[r2SCAN+rVV10] hydroxylated (101) face of α-cristobalite (SiO2) bearing 4.9 Q³ silanols per nm², etch step (*O)3SiF + HCOOH(g) → (*O)2SiF(OCHO) + *OH (HCOOH breaking the Si-O back bond), in-plane cell area of 1.63 nm²: highest occupied level of the slab (before the step, relative to vacuum) = -8.21 eV, lowest unoccupied level of the slab (before the step, relative to vacuum) = -1.53 eV, change in the cell's outward dipole (with the products adsorbed, from the surface before the step) = 0.06 e Å
[r2SCAN+rVV10] slab of Si(111) whose top-layer atoms are each capped with one H, etch step (*Si)SiH(OH)2 + HF(g) → *SiH + SiHF(OH)2(g) (HF breaking the last Si-Si back bond), in-plane cell area of 1.15 nm² (remark: its k-points omit Γ, so the gap may be too wide): highest occupied level of the slab (before the step, relative to vacuum) = -4.89 eV, lowest unoccupied level of the slab (before the step, relative to vacuum) = -3.46 eV, highest occupied level of the slab (after the step, with any gaseous product gone, relative to vacuum) = -5.05 eV
[r2SCAN+rVV10] β-Si3N4(0001) with 6.0 NH2 and 6.0 NH per nm², etch step (*N)2SnF2 + HCl(g) → (*N)SnClF2 + *NH (HCl breaking the Sn-N back bond; once the site has reacted with 1 HF; Sn in place of the reacting Si atom; the site also has a dative bond to *NH2), 1.50 nm² cell: highest occupied level of the slab (before the step, relative to vacuum) = -4.71 eV, lowest unoccupied level of the slab (before the step, relative to vacuum) = -1.01 eV, change in the cell's outward dipole (with the products adsorbed, from the surface before the step) = -0.44 e Å